Computed values

Calculations on a substitutional N impurity at the O site in orthorhombic As2O5 (space group No. 19) (Wyckoff position 4a (0.21, 0.22, 0.25)) with r2SCAN with HSE06 band edges yield a number of unpaired electrons (q = +1) of 0.00, a number of unpaired electrons (q = 0) of 1 and a number of unpaired electrons (q = -1) of 0.00.

With r2SCAN, we obtain for a chemically disordered alloy of Co0.5Ni0.5Si (space group No. 198) a ΔH_mix of -18.0 meV/atom, an Ω (regular solution model) of -0.144 eV per shared site, a crystallographic density D_x of 6.70 g/cm3 and a volume in excess of the Vegard's law prediction of -0.5 %.

Calculations on an interstitial H atom in orthorhombic Mg2BO3F (space group No. 62) with HSE06 yield a trap level E_t − E_v (1+/1-) of 4.17 eV and a trap depth E_c − E_t (1+/1-) of 2.37 eV.

With r2SCAN, we obtain for vacancy-mediated Ga diffusion on the Zr sublattice in monoclinic ZrO2 (charge state -5) (remark: The guest and the vacancy have formal charges of one sign, so they may repel, and be kept together only by the definition; this method missed its lab check) a migration barrier along [0 1 0] of 2.51 eV.

Calculations on a Sn interstitial in monoclinic SnTiO4 (space group No. 8) with DD-RSH-CAM yield a trap level E_t − E_v (4+/3+) of 3.39 eV and a trap depth E_c − E_t (4+/3+) of 1.46 eV.

With r2SCAN with HSE06 band edges, we obtain for a substitutional Mg impurity at the In site in tetragonal InPS4 (space group No. 82) a ZPL (e⁻ capture at q = 0) of 2.77 eV, a relaxation energy for electron capture in charge state 0 of 0.79 eV, a mean phonon energy of the q → q − 1 electron-capture transition with q = 0 of 35 meV, a lower limit of the Huang-Rhys parameter for electron capture at q = 0 of 22.7, a classical barrier for nonradiative electron capture in the 0 charge state of 1.25 eV and a PL peak position for radiative electron capture by the 0 charge state of 1.98 eV.

Calculations on an In-on-Cd antisite defect in tetragonal In2CdGeAs4 (space group No. 121) with r2SCAN+rVV10 with HSE06 band edges yield a trap level E_t − E_v (1+/0) of 0.46 eV and a donor ionization energy (1+/0) of 0.00 eV.

Calculations on a Nd-on-Mo antisite defect in triclinic MoNdO4Br (space group No. 2) (Wyckoff 2i, x = 0.27, y = 0.59, z = 0.63, growth conditions giving the defect its lowest formation energy) with r2SCAN with HSE06 band edges (remark: further charges may be stable) yield a defect formation energy at mid-gap of 6.37 eV.